Calculated properties

* NbS [P3m1], F substituting for S, 1 in 18: HSE06 density of electronic states g(E) within roughly 0.4 eV on either side of the Fermi level 0.495 states/eV per atom
* TbNi₂Ge₂ [I4/mmm], (100) face, 4.0 Å thick film: PBEsol average nearest-neighbor distance 2.376 Å, distance between the top and bottom atomic planes of the slab 2.652 Å, min. internuclear distance 2.304 Å
* Y₃PdCu₂ [P4/mmm]: PET-OMat-S (machine-learned potential) wavenumber of the lowest-lying optical phonon at the Brillouin zone centre (negative if imaginary) 64.29 1/cm
* Nb₄CoP [P4/mcc], point defect As_P, 1 in every 4 substituted: PBEsol density of electronic states g(E) within roughly 0.4 eV on either side of the Fermi level 0.876 states/eV per atom
* Ti₆MoCu [I4/mmm], (100) face, 4.3 Å thick film: SOGGA E_vac − E_F 4.1 eV
* Ti₆W₃Co₂Ni [Cmmm]: HSE06 (remark: doubtful: a missing or small moment may come from starting with too little spin, or none) mixing energy relative to Ti₂WCo and Ti₂WNi in the P4/mmm structure 115.6 meV per atom
* Ga₄AlSb₅ [F222], point defect Se_Sb (site 3 of 3), 1 in every 15 substituted: HSE06 (remark: doubtful: it includes the strain energy of another functional's geometry) substitutional energy -0.5 eV
* TaNbW₄ [P-3m1], (11-20) face, 6.8 Å thick film: optPBE-vdW E_vac − E_F 4.8 eV